Computed values

tetragonal GeP was studied in PET-OMAD-S (machine-learned potential), where its elastic constant C44 equals 30.94 GPa, its Poisson's ratio (Hill average) equals 0.233, its longitudinal speed of sound in a polycrystal equals 5.507 km/s, its transverse speed of sound in a polycrystal equals 3.250 km/s and its elastic Debye temperature equals 412.7 K. Within MACE-MPA-0 (machine-learned potential), In4Bi in P-3m1 is found to have an elastic constant C44 of 3.29 GPa, a Poisson's ratio (Hill average) of 0.444, a longitudinal speed of sound in a polycrystal of 2.191 km/s, a transverse speed of sound in a polycrystal of 0.697 km/s and an elastic Debye temperature of 77.07 K. Within PET-OMat-S (machine-learned potential), Sr2CuAgP2 in P-6m2 is found to have an elastic constant C44 of 31.83 GPa, a Poisson's ratio (Hill average) of 0.225, a longitudinal speed of sound in a polycrystal of 4.529 km/s, a transverse speed of sound in a polycrystal of 2.699 km/s and an elastic Debye temperature of 315.2 K. Li3YP2 in P-3m1 was studied in PET-OMAD-S (machine-learned potential), where its elastic constant C44 equals 52.28 GPa, its Poisson's ratio (Hill average) equals 0.180, its longitudinal speed of sound in a polycrystal equals 6.592 km/s, its transverse speed of sound in a polycrystal equals 4.118 km/s and its elastic Debye temperature equals 540.5 K. Within PET-OMat-S (machine-learned potential), CsNa2SbSe4 in I-42m is found to have an elastic constant C44 of 4.89 GPa, a Poisson's ratio (Hill average) of 0.335, a longitudinal speed of sound in a polycrystal of 2.551 km/s, a transverse speed of sound in a polycrystal of 1.271 km/s and an elastic Debye temperature of 129.4 K. CaGa2Sb2O7 in R32 was studied in MACE-MPA-0 (machine-learned potential), where its elastic constant C44 equals 12.68 GPa, its Poisson's ratio (Hill average) equals 0.358, its longitudinal speed of sound in a polycrystal equals 4.170 km/s, its transverse speed of sound in a polycrystal equals 1.963 km/s and its elastic Debye temperature equals 257.9 K. TiMo5Ge2 in P-4m2 was studied in MACE-MPA-0 (machine-learned potential), where its elastic constant C44 equals 88.91 GPa, its Poisson's ratio (Hill average) equals 0.310, its longitudinal speed of sound in a polycrystal equals 6.516 km/s, its transverse speed of sound in a polycrystal equals 3.417 km/s and its elastic Debye temperature equals 458.4 K. ordered In0.8Al0.2Sb in I-4m2 was studied in PET-OMat-S (machine-learned potential), where its elastic constant C44 equals 26.10 GPa, its Poisson's ratio (Hill average) equals 0.298, its Vickers hardness (empirical estimate) equals 2.863 GPa, its longitudinal speed of sound in a polycrystal equals 3.571 km/s, its transverse speed of sound in a polycrystal equals 1.915 km/s and its elastic Debye temperature equals 194.3 K. Within DFT-PBEsol, In2AlAs3 in P-3m1 is found to have an elastic constant C44 of 39.90 GPa, a Drude plasma energy (mean over directions) of 5.970 eV, a Drude plasma energy (in the basal plane) of 5.865 eV, a Drude plasma energy (along c) of 6.173 eV, a resistivity times mean free path, ρλ (mean over directions) of 10.91 10⁻¹⁶ Ω m² and a resistivity times mean free path, ρλ (in the basal plane) of 11.33 10⁻¹⁶ Ω m². Within EAM (force field), AgNi2Cu3 in P6/mmm is found to have an elastic constant C44 of 35.84 GPa, a Poisson's ratio (Hill average) of 0.349, a longitudinal speed of sound in a polycrystal of 4.860 km/s, a transverse speed of sound in a polycrystal of 2.341 km/s and an elastic Debye temperature of 325.2 K. Within DFT-PBEsol, Hg3Zn3S2Te4 in P3m1 is found to have an elastic constant C44 of 15.03 GPa, a Poisson's ratio (Hill average) of 0.346, a longitudinal speed of sound in a polycrystal of 3.255 km/s, a transverse speed of sound in a polycrystal of 1.579 km/s and an elastic Debye temperature of 173.8 K. Within PET-OMat-S (machine-learned potential), W2Ru3Pt3 in P-6m2 is found to have an elastic constant C44 of 131.2 GPa, a Poisson's ratio (Hill average) of 0.295, a longitudinal speed of sound in a polycrystal of 5.194 km/s, a transverse speed of sound in a polycrystal of 2.798 km/s and an elastic Debye temperature of 378.5 K. Rb2AgBiCl6 in Fm-3m was studied in DFT-PBEsol, where its elastic constant C44 equals 6.31 GPa, its Poisson's ratio (Hill average) equals 0.364, its longitudinal speed of sound in a polycrystal equals 3.303 km/s, its transverse speed of sound in a polycrystal equals 1.528 km/s and its elastic Debye temperature equals 165.0 K. LaIrH6 in R-3m was studied in MACE-MPA-0 (machine-learned potential), where its elastic constant C44 equals 24.70 GPa, its Poisson's ratio (Hill average) equals 0.282, its longitudinal speed of sound in a polycrystal equals 3.970 km/s, its transverse speed of sound in a polycrystal equals 2.189 km/s and its elastic Debye temperature equals 342.5 K. Within MACE-MPA-0 (machine-learned potential), NaCdPS4 in I-4 is found to have an elastic constant C44 of 6.39 GPa, a Poisson's ratio (Hill average) of 0.393, a longitudinal speed of sound in a polycrystal of 3.472 km/s, a transverse speed of sound in a polycrystal of 1.458 km/s and an elastic Debye temperature of 163.8 K. Ca2CuPtN in P4/mmm was studied in PET-OMat-S (machine-learned potential), where its elastic constant C44 equals 32.44 GPa, its Poisson's ratio (Hill average) equals 0.266, its longitudinal speed of sound in a polycrystal equals 4.643 km/s, its transverse speed of sound in a polycrystal equals 2.621 km/s and its elastic Debye temperature equals 331.0 K. TaRuRh2 in P4/mmm was studied in MACE-MPA-0 (machine-learned potential), where its elastic constant C44 equals 178.0 GPa, its Poisson's ratio (Hill average) equals 0.280, its longitudinal speed of sound in a polycrystal equals 5.932 km/s, its transverse speed of sound in a polycrystal equals 3.280 km/s and its elastic Debye temperature equals 442.7 K. PdCuO2 in R-3m was studied in PET-OMat-S (machine-learned potential), where its elastic constant C44 equals 30.08 GPa, its Poisson's ratio (Hill average) equals 0.380, its longitudinal speed of sound in a polycrystal equals 5.278 km/s, its transverse speed of sound in a polycrystal equals 2.321 km/s and its elastic Debye temperature equals 346.3 K. Within DFT-r2SCAN, ordered Mg0.5Cd0.5Cu in Fm-3m is found to have an elastic constant C44 of 72.23 GPa and a Poisson's ratio (Hill average) of 0.329. Zr2Pt2GaP in I-42d was studied in PET-OMat-S (machine-learned potential), where its elastic constant C44 equals 57.15 GPa, its Poisson's ratio (Hill average) equals 0.339, its longitudinal speed of sound in a polycrystal equals 4.655 km/s, its transverse speed of sound in a polycrystal equals 2.298 km/s and its elastic Debye temperature equals 285.8 K. MgHg2Zn2Se5 in I-4m2 was studied in MACE-MPA-0 (machine-learned potential), where its elastic constant C44 equals 24.79 GPa, its Poisson's ratio (Hill average) equals 0.335, its longitudinal speed of sound in a polycrystal equals 3.455 km/s, its transverse speed of sound in a polycrystal equals 1.722 km/s and its elastic Debye temperature equals 191.4 K. Within PET-MAD-S 1.6 (machine-learned potential), RuIrGa2 in P4/mmm is found to have an elastic constant C44 of 88.09 GPa, a Poisson's ratio (Hill average) of 0.297, a longitudinal speed of sound in a polycrystal of 4.921 km/s, a transverse speed of sound in a polycrystal of 2.644 km/s and an elastic Debye temperature of 368.1 K. AlCoB in P4/nmm was studied in PET-OMat-S (machine-learned potential), where its elastic constant C44 equals 131.9 GPa, its Poisson's ratio (Hill average) equals 0.235, its longitudinal speed of sound in a polycrystal equals 8.078 km/s, its transverse speed of sound in a polycrystal equals 4.755 km/s and its elastic Debye temperature equals 720.4 K. Within SevenNet-0 (machine-learned potential), CaIr2Al3 in P4/mmm (remark: doubtful: it relaxed to a cell whose proportions differ from the given one's by over 8%) is found to have an elastic constant C44 of 46.07 GPa, a Poisson's ratio (Hill average) of 0.394, a longitudinal speed of sound in a polycrystal of 4.340 km/s, a transverse speed of sound in a polycrystal of 1.817 km/s and an elastic Debye temperature of 239.8 K.